First-principles data

- the gas-phase reaction CuCl(NMe3) → CuCl + NMe3: PBE0-D3(BJ) Cu-N distance to the leaving ligand in the reactant 1.937 Å, total Wiberg-Mayer bond order to the leaving ligand 0.29, relaxed force constant of the bond that breaks 164 N/m, Bader charge on the leaving ligand in the reactant 0.15 e, electronic dissociation energy to unrelaxed fragments 188 kJ/mol